Calculations on gaseous PtCl2(CO)2 with PBE0-D3(BJ) yield a platinum-carbon bond length (central atom to ligand atom) of 1.88 Å, a platinum-chlorine bond length (central atom to ligand atom) of 2.279 Å, a partial charge on the central Pt from intrinsic atomic orbitals of 0.80 e and a Bader charge on the central Pt of 0.75 e.
Calculations on the transition state of the gas-phase silylation Pt(MeCp)(CH3)3 + SiH4 → Pt(SiH3)(CH3)3 + MeCpH (singlet path; MeCpH: 1-methylcyclopentadiene) with ωB97X-D3(BJ) yield a length of the breaking Pt–C bond of 2.22 Å, a Pt–C Mayer BO (bond being broken) of 0.88, a length of the breaking H–Si bond of 2.06 Å, a H–Si Mayer BO (bond being broken) of 0.28, a forming Pt–Si bond length of 2.44 Å and a Mayer bond order of the incipient Pt···Si bond of 0.63.
Calculations on the product complex of the gas-phase protolysis Pt(MeCp)(CH3)3 + HI → Pt(CH3)3I + MeCpH (singlet; MeCpH: 1-methylcyclopentadiene) with ωB97X-D3(BJ) yield a r_Pt–C (bond cleaved in the reaction) of 2.49 Å, a Mayer bond order of the reaction's scissile Pt–C bond of 0.48, a r_H–I (bond cleaved in the reaction) of 5.35 Å, a Mayer bond order of the reaction's scissile H–I bond of 0.00, a Pt–I distance (bond formed in the reaction) of 2.67 Å and a Mayer bond order of the Pt–I bond formed in the reaction of 0.70.